First-principles data

r²SCAN+rVV10 run on Y2PbAt2 [R-3m] finished: minimum yttrium–lead bond distance d_min = 3.06 Å, minimum yttrium–astatine bond distance d_min = 3.27 Å
r²SCAN+rVV10 run on Cs2Ca2InCl7 [I4/mmm] finished: minimum calcium–chlorine bond distance d_min = 2.66 Å, minimum cesium–chlorine bond distance d_min = 3.41 Å, minimum indium–chlorine bond distance d_min = 3.67 Å
DFT-r2SCAN run on NaGaSn2F8 [P-1] finished: minimum gallium–fluorine bond distance d_min = 1.86 Å, minimum tin–fluorine bond distance d_min = 2.11 Å, minimum sodium–fluorine bond distance d_min = 2.27 Å
DFT-r2SCAN run on UH2Te [Pmmn] finished: minimum uranium–hydrogen bond distance d_min = 2.21 Å, minimum hydrogen–tellurium bond distance d_min = 2.82 Å
DFT-r2SCAN run on BaSn2F11 [Cmmm] finished: minimum tin–fluorine bond distance d_min = 1.94 Å, nearest-neighbour F–F distance = 2.25 Å, minimum barium–fluorine bond distance d_min = 2.68 Å
DFT-r2SCAN run on MgRu2O6 [P-31m] finished: minimum ruthenium–oxygen bond distance d_min = 1.94 Å, minimum magnesium–oxygen bond distance d_min = 2.13 Å
DFT-r2SCAN run on Ho4Ni11In20 [C2/m] finished: nearest-neighbour Ni–Ni distance = 2.58 Å, minimum nickel–indium bond distance d_min = 2.61 Å, minimum holmium–nickel bond distance d_min = 3.09 Å, minimum holmium–indium bond distance d_min = 3.13 Å
r²SCAN+U+rVV10 run on FePoBr6 [P-1] finished: minimum iron–bromine bond distance d_min = 2.65 Å, minimum polonium–bromine bond distance d_min = 2.77 Å
r²SCAN+rVV10 run on C18H22I2N2O7 [C2] finished: minimum hydrogen–oxygen bond distance d_min = 0.97 Å, minimum hydrogen–nitrogen bond distance d_min = 1.02 Å, minimum carbon–hydrogen bond distance d_min = 1.08 Å, minimum carbon–oxygen bond distance d_min = 1.25 Å, nearest-neighbour C–C distance = 1.39 Å, minimum carbon–iodine bond distance d_min = 2.10 Å
DFT-r2SCAN run on Y3RuPt2 [P4/mmm] finished: minimum yttrium–ruthenium bond distance d_min = 2.95 Å, minimum yttrium–platinum bond distance d_min = 2.99 Å
DFT-r2SCAN run on Ba3In2TeO9 [P-3m1] finished: minimum tellurium–oxygen bond distance d_min = 1.94 Å, minimum indium–oxygen bond distance d_min = 2.08 Å, minimum barium–oxygen bond distance d_min = 2.84 Å
r²SCAN+rVV10 run on Bi(N3)3 [P-1] finished: nearest-neighbour N–N distance = 1.14 Å, minimum bismuth–nitrogen bond distance d_min = 2.36 Å
DFT-r2SCAN run on Ca9Mn2N8 [Cm] finished: minimum manganese–nitrogen bond distance d_min = 1.64 Å, minimum calcium–nitrogen bond distance d_min = 2.29 Å
DFT-r2SCAN run on LaNi6Al6 [Immm] finished: nearest-neighbour Ni–Ni distance = 2.46 Å, minimum nickel–aluminum bond distance d_min = 2.47 Å, minimum lanthanum–aluminum bond distance d_min = 2.90 Å
DFT-r2SCAN run on RbAg(SO4)2 [P-1] finished: minimum sulfur–oxygen bond distance d_min = 1.44 Å, minimum silver–oxygen bond distance d_min = 2.02 Å, minimum rubidium–oxygen bond distance d_min = 3.00 Å
DFT-r2SCAN run on Sc2Cu [Cmcm] finished: minimum scandium–copper bond distance d_min = 2.73 Å
DFT-r2SCAN run on SrLaAuSi3 [Fmmm] finished: nearest-neighbour Si–Si distance = 2.37 Å, minimum gold–silicon bond distance d_min = 2.44 Å, minimum strontium–silicon bond distance d_min = 3.29 Å, minimum lanthanum–silicon bond distance d_min = 3.32 Å
DFT-r2SCAN run on Fe6CoSi [P4/mmm] finished: minimum iron–cobalt bond distance d_min = 2.44 Å, nearest-neighbour Fe–Fe distance = 2.44 Å, minimum iron–silicon bond distance d_min = 2.47 Å
r²SCAN+U run on Cu2CoF9 [C2/m] finished: minimum copper–fluorine bond distance d_min = 1.86 Å, minimum cobalt–fluorine bond distance d_min = 1.87 Å
DFT-r2SCAN run on Hf4NiGe4 [C2/m] finished: minimum nickel–germanium bond distance d_min = 2.36 Å, nearest-neighbour Ge–Ge distance = 2.58 Å, minimum hafnium–germanium bond distance d_min = 2.66 Å
r²SCAN+rVV10 run on Ti5S8 [Cm] finished: minimum titanium–sulfur bond distance d_min = 2.37 Å
r²SCAN+rVV10 run on BaAcGaS4 [P2_1/m] finished: minimum gallium–sulfur bond distance d_min = 2.25 Å, minimum actinium–sulfur bond distance d_min = 2.99 Å, minimum barium–sulfur bond distance d_min = 3.15 Å
DFT-r2SCAN run on Ti2TaNi2Al5 [P4/mbm] finished: minimum nickel–aluminum bond distance d_min = 2.45 Å, minimum titanium–nickel bond distance d_min = 2.49 Å, minimum tantalum–aluminum bond distance d_min = 2.74 Å
DFT-r2SCAN run on HfTi2 [P6/mmm] finished: nearest-neighbour Ti–Ti distance = 2.74 Å, nearest-neighbour Hf–Hf distance = 2.95 Å